Calculated properties

## Mg₂GeSiN₄ [Pc], -1.6% uniaxial strain parallel to [100]
DFT-PBEsol results
lattice constant a: 5.003 Å
lattice constant b: 6.587 Å
lattice constant c: 5.390 Å
density: 3.839 g/cm³
mean distance to the nearest neighbour: 1.854 Å
shortest distance from N to its first shell of neighbours: 1.744 Å